DFT results

Formula; Symmetry; System; Theory; Result
Na2PtGe; P63/mmc, #194; -; r²SCAN+rVV10; magnetic moment per atom 0.00 μ_B/atom
NaCa3OsO6; R-3c, #167; -; r²SCAN; "crystal density 5.17 g/cm3; ΔE vs. competing phases -23 meV/atom; E_coh 5.42 eV per atom"
AgBS3; P21/c, #14; -; r²SCAN; E_f -0.29 eV per atom
YCu3S3; R-3, #148; -; PBE; E_f -0.87 eV per atom
CsAgI3; I4/mmm; -; r²SCAN; magnetic moment per atom 0.00 μ_B/atom
Pb5As3O9Cl; P63/m; -; r²SCAN+rVV10; E_f -1.41 eV per atom
LiAlTe2; I-42d; -; an optimally tuned hybrid with spin-orbit coupling; calculated band gap 3.48 eV
Ni2Zn2B; C2/m, #12; -; r²SCAN; E_f -0.23 eV per atom
Rb7Fe2F11; C2/c, #15; -; r²SCAN+U; "crystal density 4.03 g/cm3; ΔE vs. competing phases 15 meV/atom"
CaMgSe2; R-3m, #166; -; r²SCAN; magnetic moment per atom 0.00 μ_B/atom
ZnGa2SiP4; I-42m, #121; -; HSE06; calculated minimum vertical gap between the valence and conduction bands 2.14 eV
RbScF4; Pmmn; -; r²SCAN+rVV10; calculated minimum vertical gap between the valence and conduction bands 6.77 eV
potassium tin iodide; Pnma, #62; -; r²SCAN; magnetic moment per atom 0.00 μ_B/atom
UAlSi; P6/mmm, #191; -; r²SCAN; E_f -0.28 eV per atom
PdSe6Br2; P-1; -; DD-r²SCANH with spin-orbit coupling; calculated band gap 1.67 eV
Ni9Al7; Pm-3m, #221; ISPIN = 1; PBE; E_f -0.58 eV per atom
PtSiS; Pca21, #29; -; r²SCAN+rVV10; magnetic moment per atom 0.00 μ_B/atom
KCrZr2O6; P2/m, #10; -; r²SCAN+U; E_f -3.11 eV per atom
Cs2MnVF6; P4/mmm; -; r²SCAN+U; "largest atomic magnetic moment 4.29 Bohr magnetons; J_s 0.00 T; min(E_non-FM) − E_FM -15 meV per magnetic atom"
lanthanum gallate; I4/mcm, #140; -; r²SCAN; magnetic moment per atom 0.00 μ_B/atom
LaPt2AlSn; P4/nmm, #129; -; r²SCAN; magnetic moment per atom 0.00 μ_B/atom
CmHfTa3C5; P63mc, #186; -; r²SCAN; E_f -0.71 eV per atom
NaLi2Cl3; P42/mnm, #136; compare: mixture; PBE against the same mixture; energy above the competing phase assemblage with the Perdew-Burke-Ernzerhof functional 11 meV/atom
NaB2F7; Pnn2; -; PBE; bulk modulus B_0 6 GPa